WC predicts that Co2In3 (#164) has a density of states within about 0.2 eV of the Fermi energy of 1.011 states/eV per atom, a spin polarization near E_F of -24.91 % and a maximum atom-resolved spin moment of 0.327 μB.